Simulation summary

Crystal & Case & Theory & Remark & Harmonic free energy of adsorption at 10 Pa (200 °C) [eV] & Harmonic free energy of adsorption at 10 Pa (300 °C) [eV] & Harmonic free energy of adsorption at 10 Pa (400 °C) [eV] \\
\hline
SiCl3F adsorbed on Si-terminated NbSi2(10-12) & - & optB88-vdW//rev-vdW-DF2 & the same calculation in rev-vdW-DF2 missed its lab check on binding energies & 0.71 & 0.95 & 1.18 \\
Al(CH$_{3}$CH(CH$_{2}$)CH$_{3}$)2Br(ads) on Al$_{3}$Ti(110) (Al termination) & - & rev-vdW-DF2 & this method missed its lab check on binding energies; some starts fell apart, so it may be short-lived & 0.08 & 0.38 & 0.68 \\
cyclo-C(CHCH$_{2}$)CHCHCHCHCH adsorbed on Mo(110) & - & r2SCAN+rVV10//rev-vdW-DF2 & the same calculation in rev-vdW-DF2 missed its lab check on binding energies & -3.05 & -2.73 & -2.42 \\
HF(ads) on the mixed Mo–Si termination of tetragonal MoSi$_{2}$(110) & - & RPBE//rev-vdW-DF2 & the same calculation in rev-vdW-DF2 missed its lab check on binding energies & 0.91 & 1.11 & 1.31 \\
CH3CH(CH3)NH2 adsorbed on Al-terminated θ-CuAl2(001) & - & rev-vdW-DF2 & this method missed its lab check on binding energies & 0.12 & 0.38 & 0.63 \\
surface-bound cyclo-CH(SiCl$_{3}$)CHCHCHCH on Si-terminated, (210)-oriented TiSi (unit cell with b < c < a) & - & optB88-vdW//rev-vdW-DF2 & the same calculation in rev-vdW-DF2 missed its lab check on binding energies & 0.22 & 0.49 & 0.75 \\
CH2CHOH adsorbed on W(110) & - & rev-vdW-DF2 & this method missed its lab check on binding energies & -0.67 & -0.39 & -0.11 \\
SiF$_{2}$* on Ir(211) & - & optB88-vdW//rev-vdW-DF2 & the same calculation in rev-vdW-DF2 missed its lab check on binding energies & -2.02 & -1.77 & -1.52 \\
CF$_{2}$CO* on Ru(0001) & - & rev-vdW-DF2 & this method missed its lab check on binding energies & -1.88 & -1.59 & -1.31 \\
Al(CH3CH(CH2)CH3)2(dmap) adsorbed on Al/Ni-terminated NiAl(110) & dmap: 1-dimethylamino-2-propoxide & optB88-vdW//rev-vdW-DF2 & the same calculation in rev-vdW-DF2 missed its lab check on binding energies & -0.52 & -0.21 & 0.10 \\
CH2CCH2 adsorbed on Ni-terminated δ-Ni2Si(100) (axes b < a < c) & - & RPBE//rev-vdW-DF2 & the same calculation in rev-vdW-DF2 missed its lab check on binding energies & 0.42 & 0.68 & 0.94 \\
CHCCHO adsorbed on Cu(111) & - & optB88-vdW//rev-vdW-DF2 & the same calculation in rev-vdW-DF2 missed its lab check on binding energies & -0.28 & 0.00 & 0.28 \\
CH$_{2}$CCH$_{2}$(ads) on NiSi$_{2}$(111) with Si termination & - & rev-vdW-DF2 & this method missed its lab check on binding energies & -0.64 & -0.36 & -0.08 \\
HfCl3 adsorbed on Si-terminated HfSi(210) (axes b < c < a) & - & r2SCAN+rVV10//rev-vdW-DF2 & the same calculation in rev-vdW-DF2 missed its lab check on binding energies & -2.61 & -2.33 & -2.06 \\
CH3C(O)CHCCH2 adsorbed on Si-terminated PtSi(011) (axes b < a < c) & - & optB88-vdW//rev-vdW-DF2 & the same calculation in rev-vdW-DF2 missed its lab check on binding energies & -1.74 & -1.42 & -1.10 \\
adsorbed SiCl$_{3}$OCH(CH$_{3}$)$_{2}$ on Si/Ti-terminated Ti$_{5}$Si$_{3}$(0001) & - & RPBE//rev-vdW-DF2 & the same calculation in rev-vdW-DF2 missed its lab check on binding energies; its magnetic state may differ from rev-vdW-DF2's; the program warned about an electronic state; some starts fell apart, so it may be short-lived & 0.59 & 0.87 & 1.15 \\
Si-terminated IrSi(011) slab (axes b < a < c) carrying adsorbed SiCl$_{3}$CH$_{3}$ & - & r2SCAN+rVV10//rev-vdW-DF2 & the same calculation in rev-vdW-DF2 missed its lab check on binding energies & 0.63 & 0.87 & 1.10 \\
adsorbed CO on Ni/Si-terminated NiSi(111) & - & r2SCAN+rVV10//rev-vdW-DF2 & the same calculation in rev-vdW-DF2 missed its lab check on binding energies & 0.09 & 0.33 & 0.56 \\
C$_{6}$H$_{6}$ adsorbed on Ru/Si-terminated CsCl-type RuSi(110) & - & rev-vdW-DF2 & this method missed its lab check on binding energies & 0.51 & 0.76 & 1.01 \\
cyclopentadienyl complex [AlCp(N(CH$_{3}$)$_{2}$)2] on the (Al,Rh)-terminated RhAl(110) facet & - & optB88-vdW//rev-vdW-DF2 & the same calculation in rev-vdW-DF2 missed its lab check on binding energies; some starts fell apart, so it may be short-lived & -0.94 & -0.57 & -0.21 \\
adsorbed CH$_{3}$NCH$_{2}$ on Al/Ir-terminated IrAl(110) & - & RPBE//rev-vdW-DF2 & the same calculation in rev-vdW-DF2 missed its lab check on binding energies & 0.76 & 1.04 & 1.32 \\
SiF$_{2}$(ads) on CoSi$_{2}$(111) with Si termination & - & rev-vdW-DF2 & this method missed its lab check on binding energies & -0.71 & -0.46 & -0.20 \\
Al(CH$_{3}$)$_{2}$Cl* on Rh(111) & - & RPBE//rev-vdW-DF2 & the same calculation in rev-vdW-DF2 missed its lab check on binding energies; some starts fell apart, so it may be short-lived & 0.72 & 1.00 & 1.27 \\
TaF$_{5}$(ads) on TaSi$_{2}$(10$\bar{1}$2) with Si termination & - & rev-vdW-DF2 & this method missed its lab check on binding energies & 0.51 & 0.75 & 0.99 \\
AlCl3 adsorbate on γ-phase TiAl(110) with Al termination & - & optB88-vdW//rev-vdW-DF2 & the same calculation in rev-vdW-DF2 missed its lab check on binding energies & -0.74 & -0.49 & -0.25 \\
CH$_{3}$CCH adsorbate on (021)-oriented C49 TiSi$_{2}$ terminated by its Si plane (lattice constants a < c < b) & - & r2SCAN+rVV10//rev-vdW-DF2 & the same calculation in rev-vdW-DF2 missed its lab check on binding energies & -1.06 & -0.79 & -0.52 \\
AlF$_{2}$I(ads) on Al$_{3}$Ta(110) with Al termination & - & r2SCAN+rVV10//rev-vdW-DF2 & the same calculation in rev-vdW-DF2 missed its lab check on binding energies & -1.41 & -1.13 & -0.86 \\
[Al(N(CH$_{3}$)$_{2}$)2(Me-amd)] adsorbed on a (110)-oriented CoAl substrate with a mixed Al/Co terminating layer & Me-amd: N,N'-dimethylacetamidinate & r2SCAN+rVV10//rev-vdW-DF2 & the same calculation in rev-vdW-DF2 missed its lab check on binding energies; the slab's lower magnetic state isn't used & -0.66 & -0.29 & 0.08 \\
Si(CH3)3(OC(CH3)(CHC(CH3)(O))) adsorbed on Co(0001) & - & r2SCAN+rVV10//rev-vdW-DF2 & the same calculation in rev-vdW-DF2 missed its lab check on binding energies & -0.68 & -0.33 & 0.01 \\
Al(EtCp) adsorbed on Al-terminated RuAl(100) & - & rev-vdW-DF2 & this method missed its lab check on binding energies & 0.39 & 0.67 & 0.94 \\
SiF2 adsorbed on Si-terminated Mo3Si(110) & - & optB88-vdW//rev-vdW-DF2 & the same calculation in rev-vdW-DF2 missed its lab check on binding energies & -0.64 & -0.39 & -0.15 \\
CH$_{3}$F adsorbed on the Mo/N-terminated (001) surface of β-Mo$_{2}$N & - & rev-vdW-DF2 & this method missed its lab check on binding energies & 0.60 & 0.81 & 1.02 \\